formula, symmetry, method, result, measured
Ti5Cl4 (titanium chloride), "P3m1, no. 156", r2SCAN+D4, density 3.75 g cm⁻³; energy above the lowest-energy combination of other phases 34 meV per atom; density of states at the Fermi level 0.30 per eV per atom, -
SnSrXe2F6, "Fm-3m, no. 225", r2SCAN meta-GGA, density 4.99 g cm⁻³; E_coh per atom 3.58 eV per atom, -
WO3 (tungsten oxide), "Pnma, no. 62", r2SCAN+rVV10, B0 78 GPa, WO3 (P21/c): bulk modulus 27 GPa
LiNbCl6, R-3, r2SCAN+rVV10, total magnetic moment per atom 0.00 μB/atom, -